First-principles data

At the DFT-r2SCAN level, Sr2Ag3Zn4In (P-4m2) shows an average net Bader charge per Sr atom of 1.41 e, an average net Bader charge per Ag atom of -0.70 e, an average net Bader charge per Zn atom of -0.13 e and an average net Bader charge per In atom of -0.19 e.
At the DFT-r2SCAN level, K2LiPdF6 (I4/mmm, No. 139) shows an average net Bader charge per K atom of 0.90 e, an average net Bader charge per Li atom of 0.92 e, an average net Bader charge per Pd atom of 1.58 e and an average net Bader charge per F atom of -0.72 e.
At the r²SCAN+rVV10 level, CaCd3Br8 (R-3m) shows an average net Bader charge per Ca atom of 1.55 e, an average net Bader charge per Cd atom of 1.08 e and an average net Bader charge per Br atom of -0.60 e.
At the r²SCAN+rVV10 level, KTlHg2Cl6 (C2/c, No. 15) shows an average net Bader charge per K atom of 0.86 e, an average net Bader charge per Tl atom of 0.74 e, an average net Bader charge per Hg atom of 0.91 e and an average net Bader charge per Cl atom of -0.57 e.
At the DFT-r2SCAN level, Ni3SiS4 (C2, No. 5) shows an average net Bader charge per Ni atom of 0.62 e, an average net Bader charge per Si atom of 2.56 e and an average net Bader charge per S atom of -1.11 e.
According to DFT-r2SCAN, Bi6SeO12 (R-3, No. 148) has an average net Bader charge per Bi atom of 1.96 e, an average net Bader charge per Se atom of 2.83 e and an average net Bader charge per O atom of -1.21 e.
According to DFT-r2SCAN, Li3(NH)(NH2) (Pm, No. 6) has an average net Bader charge per Li atom of 0.88 e, an average net Bader charge per N atom of -1.69 e and an average net Bader charge per H atom of 0.25 e.
According to r²SCAN+rVV10, AsPS3 (Ima2, No. 46) has an average net Bader charge per As atom of 0.73 e, an average net Bader charge per P atom of 1.26 e and an average net Bader charge per S atom of -0.66 e.
According to DFT-r2SCAN, BaNiZn (Pnma, No. 62) has an average net Bader charge per Ba atom of 1.14 e, an average net Bader charge per Ni atom of -0.60 e and an average net Bader charge per Zn atom of -0.54 e.
At the DFT-r2SCAN level, Sc4RhAgAu2 (R-3m, No. 166) shows an average net Bader charge per Sc atom of 1.61 e, an average net Bader charge per Rh atom of -1.79 e, an average net Bader charge per Ag atom of -1.05 e and an average net Bader charge per Au atom of -1.80 e.
At the DFT-r2SCAN level, YZrCu6 (Pmm2, No. 25) shows an average net Bader charge per Y atom of 1.69 e, an average net Bader charge per Zr atom of 1.53 e and an average net Bader charge per Cu atom of -0.54 e.
At the DFT-r2SCAN level, Sr5Si6 (Cmmm, No. 65) shows an average net Bader charge per Sr atom of 1.29 e and an average net Bader charge per Si atom of -1.07 e.
According to DFT-r2SCAN, TaV3Mn4 (Pmmm) has an average net Bader charge per Ta atom of 0.45 e, an average net Bader charge per V atom of 0.64 e and an average net Bader charge per Mn atom of -0.59 e.
According to DFT-r2SCAN, Ti2Co3Ni3 (Pmmm, No. 47) has an average net Bader charge per Ti atom of 1.42 e, an average net Bader charge per Co atom of -0.39 e and an average net Bader charge per Ni atom of -0.56 e.
At the r²SCAN+U level, KPuSnCl6 (P42nm, No. 102) shows an average net Bader charge per K atom of 0.87 e, an average net Bader charge per Pu atom of 2.08 e, an average net Bader charge per Sn atom of 1.39 e and an average net Bader charge per Cl atom of -0.72 e.
According to DFT-r2SCAN, Gd2ReB6 (Pbam, No. 55) has an average net Bader charge per Gd atom of 1.57 e, an average net Bader charge per Re atom of 0.25 e and an average net Bader charge per B atom of -0.56 e.